Relaxed structures from a DFT study of these cases:
- an O vacancy with added NH near the interface of amorphous HfO2 on amorphous InGa3Zn2O8
- an O vacancy near the interface of amorphous HfO2 on amorphous InGa3Zn2O8

They can include metastable forms and reference structures, such as a clean host or a free molecule. Learned potentials proposed many of the starting structures, and made any amorphous part.

A periodic cell (Ga30HHf40In10NO159Zn20, charge +6), relaxed in HSE06:
261
Lattice="11 0 0 0 11 0 0 0 25.96" pbc="T T T"
Ga 0.883 4.896 0.222
O 0.608 1.401 0.506
Ga 1.846 9.352 0.586
O 4.554 5.718 0.729
O 4.412 10.941 0.662
O 0.639 7.987 0.751
O 10.273 5.844 0.944
O 3.488 8.451 0.917
Zn 4.84 1.857 0.992
In 9.677 2.41 1.058
O 7.713 9.922 1.331
O 1.853 5.6 1.68
O 7.283 5.857 1.702
Zn 7.293 0.805 1.75
Zn 7.189 7.947 1.776
In 9.797 9.857 1.873
O 1.017 10.36 1.936
O 3.23 1.957 2.147
O 6.267 2.629 2.13
Zn 5.771 4.583 2.054
Ga 4.572 9.783 2.122
Ga 1.439 1.329 2.201
Ga 0.476 6.839 2.282
Zn 2.755 3.856 2.37
In 3.452 6.826 2.434
O 9.196 7.824 2.356
O 9.353 0.869 2.494
O 0.886 3.158 2.554
O 8.951 3.658 2.555
Ga 8.966 5.517 2.564
O 5.343 8.094 2.751
O 5.812 0.06 3.046
O 1.656 7.896 3.231
O 4.194 4.829 3.325
O 3.362 10.139 3.468
Zn 7.575 2.83 3.613
O 10.642 5.774 3.563
Zn 4.051 0.996 3.731
Ga 1.476 9.726 3.715
Ga 0.39 4.151 4.014
O 1.194 0.766 4.085
O 10.329 9.699 4.062
O 8.247 6.035 4.312
In 10.119 0.832 4.515
In 9.142 7.945 4.484
Ga 6.801 10.635 4.509
O 3.671 7.012 4.645
Ga 5.577 7.837 4.572
O 7.18 8.867 4.706
O 8.07 0.975 4.948
O 10.404 2.955 5.032
O 6.687 3.497 5.147
O 1.864 4.787 5.074
Ga 3.72 5.157 5.123
O 3.642 1.964 5.293
Ga 7.297 5.138 5.562
O 5.892 6.329 5.576
O 1.701 9.508 5.604
Ga 2.906 8.203 5.805
O 5.919 0.272 6.004
In 1.92 1.161 6.087
Zn 5.075 2.86 6.145
O 4.687 8.731 6.225
O 9.878 7.852 6.421
Zn 1.294 5.728 6.648
O 10.837 0.356 6.702
Ga 7.473 1.204 6.726
Zn 0.059 9.36 6.675
Ga 10.477 3.345 6.807
O 4.191 4.545 6.838
Ga 4.807 10.361 7.098
O 10.608 5.12 7.156
Zn 5.834 7.302 7.201
O 7.955 5.194 7.328
O 2.254 7.268 7.275
O 1.097 2.652 7.354
O 3.14 0.038 7.497
Ga 9.312 6.492 7.516
O 6.305 2.329 7.617
O 9.072 2.365 7.572
O 8.296 10.858 7.796
O 7.473 7.67 8.176
Ga 9.86 0.753 8.279
O 5.78 10.18 8.642
In 7.688 3.577 8.747
Ga 4.36 4.676 8.738
O 4.811 6.711 8.722
Ga 7.53 9.435 8.729
O 0.55 9.603 8.675
Ga 3.058 7.334 8.943
Ga 2.222 10.374 8.946
Zn 1.896 2.858 8.996
Zn 5.385 1.47 9.126
O 3.863 2.925 9.247
O 10.117 6.816 9.176
O 2.726 5.594 9.502
O 3.335 9.032 9.61
O 6.067 4.649 9.722
O 1.784 0.851 9.934
In 6.548 6.682 9.946
Ga 10.722 8.47 9.858
O 9.008 9.297 9.979
O 6.993 2.086 10.149
O 9.792 1.149 10.164
O 9.12 4.017 10.268
O 4.665 0.526 10.629
Ga 9.513 5.768 10.563
O 6.47 8.724 10.595
Ga 4.863 9.727 10.588
O 1.483 3.493 10.803
O 1.151 7.532 10.781
Ga 1.624 5.523 10.946
Zn 0.402 0.347 11.146
Ga 8.146 1.153 11.185
In 3.238 1.895 11.185
O 8.207 6.819 11.221
Ga 8.089 8.922 11.547
Zn 6.183 3.296 11.579
In 10.521 3.123 11.683
O 10.905 5.319 11.675
O 10.912 9.632 11.891
O 4.312 3.324 12.267
O 5.796 6.138 12.337
O 8.063 10.664 12.298
O 4.569 9.211 12.361
Ga 0.927 8.216 12.504
O 7.486 2.137 12.686
N 6.46 5.153 12.713
O 2.252 5.888 12.731
O 2.617 0.72 12.79
O 10.903 1.392 12.797
H 7.927 7.223 12.866
Ga 3.095 4.274 13.201
Zn 5.747 8.089 13.295
O 7.777 8.102 13.283
Zn 10.016 10.627 13.382
O 10.637 7.33 13.453
Zn 3.389 10.092 13.536
O 1.482 3.492 13.619
O 9.735 3.964 13.622
O 7.035 5.258 13.792
Hf 0.191 5.366 13.758
O 2.143 8.492 13.865
Hf 7.273 0.88 14.259
Hf 1.6 1.487 14.303
O 4.047 5.125 14.578
Hf 3.07 6.999 14.847
Zn 9.225 7.748 14.795
O 8.792 10.718 14.932
O 4.927 7.808 15.008
O 0.368 10.864 14.972
O 5.731 1.999 15.059
O 5.944 10.472 15.141
Hf 8.621 4.154 15.327
O 9.761 5.856 15.265
O 8.445 2.167 15.402
O 1.419 5.783 15.37
O 2.858 10.762 15.395
O 3.23 2.39 15.464
Hf 4.993 3.748 15.639
O 0.592 2.201 16.032
Hf 9.934 0.983 16.195
O 7.875 7.816 16.23
Hf 4.554 0.613 16.315
O 6.8 4.636 16.316
Hf 6.115 8.864 16.427
Hf 1.268 9.546 16.369
O 2.596 7.903 16.571
O 10.718 7.946 16.617
Hf 0.065 5.892 16.912
O 9.793 4.205 17.012
Hf 2.133 2.836 17.258
O 4.219 3.827 17.39
O 10.35 10.368 17.39
O 4.672 9.843 17.466
O 5.963 1.249 17.705
O 5.394 7.354 17.715
Hf 9.069 8.611 17.82
O 1.486 4.617 17.908
Hf 6.729 5.931 17.947
O 7.406 9.774 17.938
O 3.465 1.476 17.956
O 9.489 1.682 18.037
O 2.061 10.074 18.026
Hf 3.485 8.202 18.472
O 1.054 1.893 18.708
O 8.291 6.888 18.726
Hf 10.335 3.42 18.933
O 10.695 5.88 18.907
Hf 5.227 2.788 18.956
O 1.596 7.696 19.178
O 5.969 4.778 19.254
Hf 6.569 0.127 19.423
Hf 10.169 0.249 19.369
O 3.645 6.334 19.499
O 10.074 8.939 19.513
Hf 2.736 0.423 19.553
O 8.775 4.331 19.829
O 6.967 2.174 19.89
Hf 1.651 5.732 19.884
O 4.724 0.992 20.107
O 3.537 9.503 20.067
O 8.408 10.888 20.268
O 0.883 10.803 20.369
O 9.986 1.986 20.528
O 4.136 3.441 20.487
O 0.635 3.985 20.456
Hf 9.404 6.213 20.483
Hf 0.807 8.785 20.724
O 6.231 9.769 20.978
O 2.425 1.648 21.223
Hf 4.59 5.338 21.161
O 0.261 6.794 21.302
Hf 7.734 3.324 21.404
O 8.208 7.571 21.376
Hf 0.612 2.284 21.659
O 2.566 5.637 21.699
O 6.536 4.91 21.82
O 5.276 7.17 21.944
Hf 4.451 9.079 21.926
Hf 8.155 9.554 21.881
O 10.287 9.471 22.027
Hf 4.25 2.064 22.139
O 2.332 8.435 22.103
O 8.973 5.21 22.23
O 6.27 2.232 22.535
O 4.248 10.99 22.565
O 4.198 4.046 22.916
Hf 7.17 6.595 22.897
O 8.736 2.726 23.063
Hf 1.686 6.773 23.14
O 0.525 3.464 23.241
O 0.452 0.941 23.327
O 7.198 8.626 23.469
O 8.688 10.688 23.539
Hf 10.69 10.164 23.851
Hf 9.662 4.351 23.975
O 0.384 8.219 23.986
O 4.306 8.92 24.047
O 3.212 1.749 24.091
Hf 7.135 2.155 24.449
O 3.162 6.363 24.405
O 0.349 5.788 24.505
O 5.848 5.933 24.456
O 8.639 6.37 24.501
Hf 3.948 10.861 24.602
O 6.104 0.283 24.658
Hf 1.304 2.19 24.772
Hf 4.171 4.469 24.838
O 1.938 10.352 25.021
O 8.085 3.849 25.189
Hf 7.508 9.927 25.17
O 5.447 2.99 25.398
Hf 10.225 7.348 25.398
Hf 4.691 7.452 25.392
O 9.62 9.364 25.543
O 10.715 3.51 25.599
O 2.371 3.832 25.598
Zn 7.294 5.494 25.789
O 8.224 1.193 25.91
O 6.407 8.285 25.923

A periodic cell (Ga30HHf40In10NO159Zn20, charge +5, net moment 1 μB), relaxed in HSE06:
261
Lattice="11 0 0 0 11 0 0 0 25.96" pbc="T T T"
Ga 0.881 4.915 0.197
O 0.619 1.425 0.518
Ga 1.841 9.369 0.593
O 4.545 5.728 0.73
O 0.623 8.009 0.747
O 4.405 10.951 0.66
O 10.269 5.861 0.931
O 3.485 8.464 0.923
Zn 4.835 1.868 0.987
In 9.69 2.42 1.069
O 7.708 9.938 1.33
Zn 7.293 0.825 1.743
O 1.849 5.606 1.663
O 7.266 5.866 1.696
Zn 7.163 7.958 1.796
In 9.789 9.857 1.887
O 1.013 10.369 1.948
O 3.224 1.974 2.143
O 6.255 2.645 2.127
Zn 5.751 4.596 2.06
Ga 4.562 9.793 2.128
Ga 1.437 1.333 2.22
Ga 0.475 6.839 2.268
Zn 2.734 3.868 2.361
O 9.167 7.827 2.36
O 9.355 0.877 2.499
O 8.94 3.673 2.546
In 3.451 6.836 2.462
O 0.879 3.162 2.594
Ga 8.952 5.534 2.563
O 5.316 8.099 2.799
O 5.806 0.076 3.032
O 1.666 7.896 3.201
O 4.159 4.844 3.337
O 3.354 10.17 3.467
Zn 7.57 2.849 3.616
O 10.633 5.786 3.554
Zn 4.053 1.021 3.734
Ga 1.486 9.715 3.73
Ga 0.373 4.169 4.048
O 1.19 0.762 4.101
O 10.321 9.694 4.06
O 8.223 6.038 4.303
In 10.113 0.833 4.533
In 9.122 7.945 4.494
Ga 6.793 10.645 4.495
Ga 5.559 7.851 4.639
O 3.644 6.998 4.705
O 7.169 8.881 4.694
O 8.058 0.984 4.945
O 10.379 2.97 5.053
O 6.654 3.525 5.124
O 1.818 4.802 5.143
Ga 3.669 5.14 5.146
O 3.627 2.012 5.28
Ga 7.281 5.153 5.573
O 5.906 6.366 5.649
O 1.687 9.45 5.606
Ga 2.893 8.164 5.906
O 5.896 0.269 5.983
In 1.915 1.193 6.087
Zn 5.082 2.861 6.157
O 4.679 8.707 6.276
O 9.832 7.86 6.435
O 10.836 0.349 6.681
Ga 7.467 1.169 6.736
Zn 0.044 9.346 6.674
Ga 10.447 3.362 6.834
Zn 1.284 5.711 6.774
O 4.199 4.549 6.85
Ga 4.811 10.354 7.103
O 10.571 5.13 7.218
O 7.958 5.161 7.32
Zn 5.748 7.223 7.336
O 1.08 2.662 7.359
O 2.223 7.272 7.383
O 3.134 0.033 7.463
O 6.303 2.301 7.616
O 9.062 2.335 7.576
Ga 9.245 6.529 7.565
O 8.298 10.81 7.769
O 7.443 7.605 8.226
Ga 9.855 0.716 8.266
O 5.794 10.218 8.64
In 7.672 3.562 8.742
Ga 7.51 9.384 8.732
O 0.545 9.63 8.662
Ga 4.327 4.638 8.756
O 4.72 6.713 8.888
Ga 2.234 10.364 8.92
Zn 1.905 2.79 9
Ga 2.907 7.311 9.133
Zn 5.421 1.414 9.158
O 3.871 2.857 9.25
O 10.139 6.874 9.19
O 2.651 5.45 9.42
O 3.354 9.067 9.624
O 6.039 4.6 9.702
O 1.828 0.834 9.921
Ga 10.73 8.533 9.891
O 8.982 9.319 9.964
O 9.817 1.122 10.148
In 6.437 6.606 10.146
O 7.028 2.052 10.154
O 9.118 4.029 10.232
Ga 9.522 5.777 10.529
O 1.333 7.465 10.646
O 6.463 8.709 10.591
Ga 4.859 9.697 10.646
O 4.748 0.501 10.723
O 1.451 3.394 10.816
Ga 1.639 5.353 10.921
Zn 0.449 0.338 11.139
Ga 8.167 1.062 11.162
In 3.271 1.848 11.199
O 8.237 6.839 11.208
Ga 8.089 8.846 11.535
Zn 6.23 3.271 11.62
O 10.912 5.303 11.626
In 10.462 3.09 11.663
O 0.009 9.525 11.727
O 4.304 3.278 12.293
O 8.158 10.58 12.301
O 5.86 6.045 12.401
Ga 1.045 8.125 12.405
O 4.603 9.116 12.401
O 7.538 2.04 12.666
N 6.558 4.968 12.73
O 2.243 5.822 12.678
O 2.593 0.638 12.764
O 10.889 1.347 12.767
H 7.943 7.154 12.874
Ga 3.096 4.233 13.235
Zn 5.744 7.889 13.3
O 7.793 8.026 13.306
Zn 10.025 10.594 13.336
O 10.695 7.327 13.373
Zn 3.436 10.052 13.549
O 1.466 3.462 13.62
O 9.715 3.979 13.561
Hf 0.201 5.361 13.711
O 2.189 8.444 13.811
O 6.783 4.861 14.059
Hf 7.293 0.879 14.276
Hf 1.624 1.456 14.291
O 3.973 5.122 14.614
Zn 9.247 7.756 14.768
Hf 3.077 6.998 14.874
O 8.808 10.723 14.941
O 0.367 10.84 14.935
O 4.937 7.797 15.049
O 5.754 2.03 15.051
O 5.931 10.504 15.142
O 9.763 5.876 15.213
Hf 8.6 4.195 15.258
O 1.406 5.796 15.335
O 8.464 2.194 15.385
O 3.232 2.336 15.419
O 2.869 10.732 15.391
Hf 5.213 3.874 15.528
O 0.619 2.181 16.015
Hf 9.948 1.008 16.176
O 7.88 7.852 16.232
Hf 4.552 0.688 16.285
Hf 6.112 8.901 16.427
Hf 1.268 9.568 16.367
O 6.903 4.655 16.483
O 2.584 7.921 16.581
O 10.711 7.966 16.58
Hf 0.072 5.904 16.881
O 9.854 4.219 16.969
Hf 2.18 2.896 17.188
O 4.341 3.833 17.275
O 10.365 10.394 17.38
O 4.675 9.881 17.478
O 5.972 1.261 17.695
O 5.404 7.405 17.743
Hf 9.077 8.643 17.794
O 3.482 1.545 17.942
O 1.55 4.683 17.872
O 7.422 9.812 17.937
O 9.499 1.702 18.022
Hf 6.736 5.981 18.017
O 2.064 10.119 18.018
Hf 3.495 8.255 18.466
O 1.094 1.978 18.675
O 8.313 6.94 18.749
Hf 5.232 2.831 18.911
Hf 10.35 3.445 18.898
O 10.709 5.898 18.884
O 1.597 7.736 19.168
O 5.939 4.833 19.316
Hf 6.553 0.155 19.407
Hf 10.141 0.267 19.363
Hf 2.723 0.483 19.523
O 3.649 6.381 19.496
O 10.078 8.986 19.502
O 8.775 4.361 19.802
O 6.96 2.209 19.867
Hf 1.663 5.766 19.855
O 4.715 1.019 20.089
O 3.504 9.545 20.076
O 0.869 10.855 20.346
O 8.388 10.922 20.278
O 0.631 4.022 20.443
O 9.986 2.018 20.507
O 4.127 3.457 20.457
Hf 9.427 6.231 20.475
Hf 0.821 8.831 20.704
O 6.222 9.777 20.963
Hf 4.599 5.352 21.141
O 2.419 1.671 21.223
O 0.271 6.832 21.285
Hf 7.741 3.345 21.384
O 8.223 7.585 21.385
Hf 0.607 2.317 21.643
O 2.569 5.66 21.681
O 6.543 4.921 21.838
O 5.278 7.187 21.935
Hf 4.444 9.1 21.917
Hf 8.145 9.57 21.872
O 10.287 9.503 22.013
Hf 4.254 2.08 22.113
O 2.328 8.461 22.105
O 8.992 5.217 22.213
O 6.275 2.242 22.518
O 4.256 0.01 22.561
O 4.197 4.055 22.9
Hf 7.164 6.612 22.892
O 8.739 2.737 23.047
Hf 1.682 6.792 23.117
O 0.525 3.48 23.236
O 0.444 0.959 23.32
O 7.186 8.645 23.467
O 8.677 10.703 23.534
Hf 10.679 10.182 23.84
Hf 9.658 4.363 23.963
O 0.375 8.237 23.974
O 4.301 8.936 24.044
O 3.208 1.761 24.084
Hf 7.136 2.168 24.435
O 3.154 6.378 24.395
O 0.343 5.806 24.488
O 5.838 5.953 24.454
O 8.631 6.386 24.491
Hf 3.946 10.878 24.598
O 6.103 0.298 24.66
Hf 1.303 2.198 24.766
Hf 4.17 4.482 24.822
O 1.934 10.371 25.026
O 8.07 3.871 25.162
Hf 7.5 9.934 25.17
O 5.443 3.001 25.386
Hf 10.218 7.365 25.386
Hf 4.675 7.465 25.394
O 9.608 9.376 25.533
O 10.708 3.523 25.593
O 2.366 3.848 25.579
Zn 7.284 5.509 25.785
O 8.226 1.22 25.909
O 6.392 8.299 25.934

A periodic cell (Ga30Hf40In10O160Zn20), relaxed in r2SCAN:
260
Lattice="11 0 0 0 11 0 0 0 25.96" pbc="T T T"
Ga 0.887 4.903 0.165
O 0.623 1.415 0.535
Ga 1.835 9.341 0.584
O 4.549 5.71 0.737
O 0.623 7.972 0.741
O 4.415 10.936 0.663
O 10.263 5.835 0.938
O 3.487 8.438 0.921
Zn 4.832 1.858 0.96
In 9.703 2.418 1.106
O 7.657 9.93 1.329
O 1.845 5.573 1.649
Zn 7.28 0.827 1.75
O 7.236 5.827 1.699
Zn 7.125 7.928 1.821
In 9.746 9.829 1.893
O 0.978 10.328 1.932
O 3.209 1.964 2.117
O 6.232 2.613 2.138
Zn 5.728 4.559 2.069
Ga 4.563 9.768 2.131
Ga 1.422 1.311 2.239
Ga 0.467 6.788 2.269
Zn 2.69 3.844 2.366
O 9.103 7.783 2.36
O 9.317 0.861 2.528
In 3.463 6.807 2.473
O 0.841 3.145 2.648
O 8.895 3.656 2.572
Ga 8.918 5.523 2.59
O 5.303 8.078 2.845
O 5.795 0.059 3.048
O 1.657 7.859 3.189
O 4.125 4.811 3.327
O 3.322 10.173 3.431
O 10.608 5.761 3.572
Zn 4.077 1.017 3.715
Zn 7.543 2.837 3.672
Ga 1.459 9.68 3.715
O 10.274 9.648 4.041
O 1.148 0.72 4.068
Ga 0.354 4.153 4.147
O 8.165 6.024 4.312
In 9.088 7.911 4.539
Ga 6.758 10.647 4.548
In 10.065 0.8 4.589
O 3.62 6.958 4.729
Ga 5.526 7.848 4.726
O 7.146 8.878 4.706
O 8.005 0.993 5.015
O 10.334 2.943 5.114
O 6.534 3.614 5.053
Ga 3.628 5.083 5.144
O 3.613 2.014 5.229
O 1.788 4.772 5.21
Ga 7.257 5.164 5.649
O 1.639 9.417 5.572
O 5.904 6.395 5.765
O 5.836 0.232 6.019
In 1.905 1.121 6.043
Ga 2.806 8.092 5.95
Zn 5.057 2.836 6.178
O 4.594 8.682 6.305
O 9.792 7.797 6.487
O 10.787 0.283 6.62
Zn 0.037 9.259 6.717
O 4.124 4.515 6.841
Ga 7.454 1.067 6.881
Ga 10.473 3.229 6.943
Zn 1.52 5.384 7.121
Ga 4.73 10.326 7.154
O 1.176 2.593 7.324
O 10.653 5.009 7.283
O 8.032 5.121 7.338
O 2.018 7.354 7.417
O 3.024 10.974 7.442
Zn 5.535 7.164 7.479
O 6.304 2.323 7.565
Ga 9.407 6.382 7.616
O 9.092 2.23 7.695
O 8.288 10.654 7.827
Ga 9.887 0.512 8.339
O 7.164 7.611 8.389
O 0.337 9.777 8.701
O 5.736 10.371 8.653
In 7.618 3.553 8.831
Ga 4.186 4.591 8.808
Zn 1.954 2.333 9.04
O 2.235 5.292 9.003
O 4.41 6.598 8.961
Ga 7.359 9.356 8.954
Ga 2.163 10.284 8.955
Zn 5.44 1.371 9.201
O 3.878 2.748 9.231
Ga 2.653 7.283 9.22
O 10.008 6.89 9.3
O 5.959 4.632 9.546
O 3.403 9.064 9.514
O 7.173 1.83 9.952
Ga 10.644 8.61 10.042
O 2.046 0.684 10.072
O 9.856 0.913 10.183
In 6.246 6.619 10.246
O 8.874 9.282 10.216
O 0.605 3.074 10.28
O 1.301 7.72 10.536
Ga 1.444 4.663 10.569
O 8.62 4.206 10.669
O 6.321 8.841 10.662
Ga 9.432 5.896 10.771
Ga 4.683 9.773 10.79
O 4.898 0.578 10.919
Ga 8.173 0.877 11.069
Zn 0.568 0.478 11.2
O 3.098 4.284 11.25
O 8.048 6.86 11.39
In 3.833 2.234 11.51
O 0.032 5.339 11.535
In 10.099 3.013 11.789
Ga 7.88 8.774 11.798
O 0.185 9.62 11.882
O 5.178 6.436 12.023
Zn 6.99 3.722 12.223
O 7.85 10.627 12.369
O 8.106 2.11 12.546
Ga 1.192 8.06 12.481
O 4.212 9.143 12.451
Ga 3.997 5.168 12.563
O 5.069 3.51 12.729
O 10.951 1.365 12.844
O 2.817 0.981 12.872
O 2.25 6.48 12.965
O 10.588 7.332 13.191
Zn 5.575 7.899 13.228
O 1.46 3.722 13.35
Zn 10.427 10.466 13.479
O 9.815 4.096 13.573
O 7.466 8.306 13.551
Hf 0.36 5.441 13.662
Zn 3.325 10.244 13.667
O 7.093 4.506 14.046
Hf 1.605 1.953 14.103
Hf 7.533 0.778 14.165
O 1.908 8.693 14.235
Zn 8.898 7.431 14.366
O 4.108 5.317 14.458
O 5.907 1.961 14.859
Hf 3.068 7.051 14.872
O 9.093 10.718 14.878
O 0.683 0.063 15.043
Hf 5.396 3.899 15.087
O 4.906 7.939 15.071
O 9.824 5.944 15.232
O 6.191 10.555 15.237
O 8.637 2.16 15.338
O 3.307 2.341 15.321
Hf 8.675 4.191 15.262
O 1.484 5.744 15.409
O 3.277 10.537 15.582
O 0.699 2.465 15.966
Hf 4.719 0.815 16.161
Hf 10.158 1.066 16.152
Hf 1.437 9.563 16.26
O 7.828 7.677 16.354
Hf 6.178 8.895 16.389
O 6.964 4.635 16.479
O 2.674 7.865 16.704
O 10.868 7.983 16.664
Hf 0.138 5.954 16.872
O 4.49 3.823 17.037
Hf 2.379 3.018 17.083
O 9.904 4.299 17.066
O 10.46 10.425 17.372
O 6.119 1.35 17.624
O 5.422 7.416 17.735
Hf 9.194 8.607 17.715
O 4.997 9.942 17.794
O 3.611 1.597 17.851
O 1.668 4.729 17.933
Hf 6.831 6.047 17.878
O 7.633 9.877 17.856
O 9.633 1.746 18.009
O 2.216 10.105 18.001
Hf 3.591 8.306 18.466
O 1.278 2.061 18.623
Hf 5.333 2.929 18.738
O 8.405 6.934 18.768
Hf 10.499 3.462 18.863
O 10.806 5.91 18.926
Hf 6.482 0.072 19.224
O 6.008 4.901 19.239
O 1.665 7.747 19.212
Hf 10.07 0.229 19.329
Hf 2.729 0.556 19.39
O 3.725 6.418 19.515
O 10.114 8.97 19.494
O 6.98 2.23 19.827
Hf 1.733 5.776 19.842
O 8.906 4.351 19.852
O 4.729 1.01 20.026
O 3.392 9.566 20.173
O 4.192 3.463 20.346
O 0.848 10.916 20.264
O 8.314 10.919 20.255
O 10.014 2.001 20.495
O 0.726 4.007 20.489
Hf 9.486 6.253 20.45
Hf 0.922 8.895 20.655
O 6.189 9.705 20.905
Hf 4.678 5.349 21.052
O 2.455 1.641 21.226
Hf 7.808 3.288 21.297
O 0.32 6.865 21.31
O 8.236 7.596 21.384
Hf 0.641 2.286 21.616
O 2.644 5.668 21.684
O 6.613 4.888 21.788
Hf 8.111 9.573 21.82
O 5.308 7.162 21.945
Hf 4.447 9.093 21.899
Hf 4.327 2.045 21.975
O 10.284 9.545 21.975
O 2.32 8.483 22.186
O 9.047 5.289 22.259
O 6.326 2.185 22.501
O 4.316 0.005 22.562
O 4.244 3.994 22.837
Hf 7.196 6.588 22.864
O 8.789 2.709 23.019
Hf 1.667 6.784 23.068
O 0.546 3.444 23.241
O 0.454 0.924 23.321
O 7.165 8.637 23.457
O 8.64 10.704 23.524
Hf 10.637 10.168 23.805
Hf 9.675 4.335 23.933
O 0.331 8.228 23.971
O 3.217 1.747 24.102
O 4.309 8.924 24.056
Hf 7.171 2.142 24.402
O 5.826 5.905 24.432
O 3.142 6.337 24.385
O 0.332 5.794 24.478
O 8.59 6.408 24.532
Hf 3.959 10.877 24.589
O 6.112 0.286 24.679
Hf 4.175 4.432 24.744
Hf 1.316 2.159 24.76
O 1.951 10.363 25.034
O 8.059 3.871 25.114
Hf 7.476 9.888 25.158
O 5.464 2.981 25.37
Hf 10.197 7.349 25.386
Hf 4.657 7.418 25.371
O 9.574 9.362 25.542
O 10.707 3.506 25.598
O 2.37 3.832 25.553
Zn 7.255 5.486 25.785
O 8.247 1.228 25.919
O 6.384 8.245 25.941
